Q: What does r²SCAN give for the recoil ejection of F from the surface of Si(111), with one H on each top Si atom, then modified (H replaced by F: 5.2 per nm²) (kick along the outward normal to the F atom, which has 1 F-Si bond to the surface and is outermost, 1.15 nm² cell at 0 K) (remark: Bader's method divides the host's own bonds unreliably)?
A: The mean Bader charge of the Si bonded to it (before the kick) is 0.71 e.